Computed values

Calculations on Re on Al's site in In3AlAs4 (space group P-43m) (an ordered alloy) with r2SCAN+rVV10 with HSE06 band edges yield an E_ZPL (hole capture, initial charge 0) of 0.58 eV, a reorganisation energy λ for hole capture by a centre of charge 0 of 0.07 eV and an emission bandwidth at 300 K for hole capture by a center of charge 0 of 0.14 eV.
With HSE06-D3(BJ)//r2SCAN+rVV10, we obtain for the reaction Si-H* + Ta(NtBu)(NEt2)3 → Si-Ta(NtBu)(NEt2)2* + HNEt2 (ligand exchange on a hydrogen-ended surface) on Si(100)-(2×1), with one H on each dimer atom (1.18 nm² cell) (remark: not checked against measurements) a reactant adsorption energy (negative if bound) of -1.13 eV, an overall reaction energy ΔE (isolated reactants → isolated products) of -0.34 eV, an energy of reaction ΔEr at the most favourable site studied (reactants and products both separated) of -0.77 eV, a reaction energy ΔEr before product desorption, referenced to the separated reactants of -0.78 eV and an energy of desorption of the volatile reaction product of 0.44 eV.
Calculations on gaseous AgCl(CO) (name: carbonylchlorosilver) with binary-encounter-Bethe (BEB) theory on G0W0 levels//ωB97X-D3(BJ) (remark: not checked against measurements) yield a Maxwell-averaged electron ionisation rate coefficient ⟨σv⟩ at Te = 2 eV of 3.7e-16 m³/s, a Maxwell-averaged electron ionisation rate coefficient ⟨σv⟩ at Te = 3 eV of 2.8e-15 m³/s, a Maxwell-averaged electron ionisation rate coefficient ⟨σv⟩ at Te = 5 eV of 1.7e-14 m³/s and a Maxwell-averaged electron ionisation rate coefficient ⟨σv⟩ at Te = 10 eV of 8.5e-14 m³/s.
Calculations on an isolated slab with 5 metal-atom layers built from bulk P42/nmc Hf₀.₅Zr₀.₅O₂ in the (101) orientation (3 H₂O adsorbed on each side of the slab per 45 Å² cell, Hf and Zr on alternating planes, indexed to a 3.6 × 3.6 × 5.2 Å bulk cell) with r2SCAN on r2SCAN+rVV10 geometries (remark: the same calculation in r2SCAN+rVV10 missed its lab check; it may have no barrier to the lower form; only metastable) yield a surface formation energy (mean of both faces, relative to the crystal and free H2O at 0 K) of -0.07 J m⁻².